Calculated properties

Compound & Space group & Functional & Remark & top zone-centre optical mode [cm-1] \\
\hline
hexagonal Mg$_{4}$Ir$_{2}$GeSi & #187 & PET-OMat-S (machine-learned potential) & without LO-TO splitting & 331 \\